DFT results

GFN1-xTB (tight binding) gives a neutral sulfur self-interstitial in TiMoS₄ [P6̄m2] (cell size N_atoms = 24) (remark: doubtful: it relaxed to a cell whose proportions differ from the given one's by over 8%) a DOS near EF (about ±0.4 eV) of 0.374 states/eV per atom.